First-principles data

When a surface Zr atom (bonded to 7 O; 1.5 Å below the adsorbate-free surface's top heavy atom) beside reacted benzotriazole (split into C6H4N3 (on Zr) and H (on O)) on hydroxylated (-111) surface of monoclinic ZrO2 with 4.5 bridging OH groups per nm² (coverage = 0.75/nm2) is calculated with r2SCAN ΔSCF on r2SCAN+rVV10 geometries (remark: its lab check passed, but had no case like this; other products may be lower; less sure for a transition metal in a compound), the core-level Zr 3d5/2 binding-energy shift (relative to the substrate's own line) is -0.24 eV, the initial-state part of the Zr 3d5/2 shift (relative to the substrate's own line) is -0.36 eV and the final-state (screening) part of the Zr 3d5/2 shift (relative to the substrate's own line) is 0.12 eV.